Calculated properties

| compound | case | theory | remark | result |
|---|---|---|---|---|
| aqueous [Ru(C2H6NO)(C2H7NO)(H2O)2]²⁺ | octahedral, doublet, ligand bound by 1 alcohol O, 1 alcohol OH and 2 amine N, protonated at coordinated alcohol O; ligand, in any protonation state: ethanolamine | ωB97M-V/SMD//B3LYP-D4 with no outer waters | - | intrinsic atomic orbital charge on Ru 1.21 e; intrinsic atomic orbital charge on the C2H7NO ligand 0.52 e; intrinsic atomic orbital charge on the C2H6NO ligand -0.10 e; mean intrinsic atomic orbital charge per water ligand 0.19 e; intrinsic atomic orbital charge on the most positive H 0.445 e; spin population on Ru 0.84 |
| vapor-phase ligand metathesis of Mo(CH2CHCH2)4 with Al(CH3)3 giving Mo(CH2CHCH2)3(CH3) and Al(CH2CHCH2)(CH3)2 | - | PBE0-D3(BJ)//ωB97X-D3(BJ) | not checked against measurements | reaction enthalpy at 298 K 69.6 kJ/mol |